Calculated properties

GLLB-SC gives Ag1 Cl5 Na4 (Immm, No. 71) (remark: doubtful) a hole mass (harmonic mean over directions) of 1.593 m_e.
GGA-PBE predicts that Ba2 La1 O6 Ta1 (R-3, No. 148) ((0001) in-plane biaxial strain of +1%) has a hole mass (harmonic mean over directions) of 2.522 m_e, an energy relative to the unstrained cell of 2.052 meV/atom and a mean in-plane stress, positive in tension of 2.094 GPa.
vdW-DF gives Li2TaNbO6 (R3) a hole mass (harmonic mean over directions) of 2.071 m_e.
GGA-PBE predicts that cubic K3Sb (Fm-3m, No. 225) (at 2 gigapascals) (remark: doubtful) has a hole mass (harmonic mean over directions) of 0.524 m_e.
GGA-PBEsol predicts that Ge1 O8 Si2 Ti1 (Immm, No. 71) ((100) in-plane biaxial strain of -1%) has a hole mass (harmonic mean over directions) of 1.411 m_e, an energy relative to the unstrained cell of 2.530 meV/atom and a mean in-plane stress, positive in tension of -4.520 GPa.
GGA-PBE predicts that Ge4 Si3 Sn1 (P-4m2, No. 115) (uniaxial strain ε = +0.8% along [001]) (remark: doubtful: the gap is so narrow that the bands may be inverted) has a hole mass (harmonic mean over directions) of 0.065 m_e.
GGA-PBEsol predicts that Ge1 N2 O1 Si1 (Cm, No. 8) (uniaxial strain ε = +1% along [100]) (remark: doubtful) has a hole mass (harmonic mean over directions) of 2.825 m_e.
GGA-PBE predicts that HfTi3O8 (C2/m) (+3% uniaxial strain along [010]) has a hole mass (harmonic mean over directions) of 1.921 m_e.
LDA gives Ga1 In3 O6 (R3, No. 146) ((0001) in-plane biaxial strain of +2%) (remark: doubtful) a hole mass (harmonic mean over directions) of 2.627 m_e.
LDA+U predicts that Al1 Bi2 Fe1 O6 (R-3, No. 148) ((0001) in-plane biaxial strain of -2%) has a hole mass (harmonic mean over directions) of 1.212 m_e, a largest spin moment on one atom of 4.183 μB, an energy relative to the unstrained cell of 10.62 meV/atom and a mean in-plane stress, positive in tension of -7.812 GPa.
r2SCAN+rVV10 gives Al3 Ga5 Se8 (P3m1, No. 156) ((0001) in-plane biaxial strain of +1%) a hole mass (harmonic mean over directions) of 0.392 m_e.
GFN1-xTB (tight binding) gives a 2D slab of Se2 W1 (ε_biax = +0.5% in plane) a hole mass (harmonic mean over directions) of 0.802 m_e, an energy relative to the unstrained cell of 0.598 meV/atom and a mean in-plane stress, positive in tension of 0.602 N/m.
GLLB-SC predicts that Br1 Mg2 P1 (R3m, No. 160) (remark: doubtful) has a hole mass (harmonic mean over directions) of 0.581 m_e.
GGA-PBE gives In2Ga5P7 (R3m) (-1.5% biaxial strain in the (0001) plane) a hole mass (harmonic mean over directions) of 0.241 m_e, an energy relative to the unstrained cell of 5.288 meV/atom and a mean in-plane stress, positive in tension of -2.495 GPa.
LDA gives low-temperature Li3AsO4 (+2.4% strain along [001], no Poisson relaxation) a hole mass (harmonic mean over directions) of 2.946 m_e.
TPSS predicts that La4 O12 Zr3 (R-3, No. 148) has a hole mass (harmonic mean over directions) of 1.170 m_e.